DFT results

[hybrid DFT (HSE06)] V2MoO5 [No. 15]: formation energy from the elements = -2.4 eV per atom
[r²SCAN+U] TiGeMoO6 [No. 31]: formation energy from the elements = -2.4 eV per atom
[DFT (r2SCAN)] TiCu3Si3 [No. 191]: formation energy from the elements = -0.1 eV per atom
[r²SCAN+rVV10] Ga2GeSb [No. 160], ISPIN = 1: formation energy from the elements = 0.0 eV per atom
[DFT (r2SCAN)] Fe4Rh3Pd [Im-3m]: formation energy from the elements = -0.2 eV per atom
[r²SCAN+rVV10] HfNiAs2 [No. 62]: formation energy from the elements = -0.7 eV per atom
[r²SCAN+rVV10] TiMn3RuP4 [No. 11]: formation energy from the elements = -0.7 eV per atom
[DFT (r2SCAN)] AuGaSiF6 [No. 1]: formation energy from the elements = -2.7 eV per atom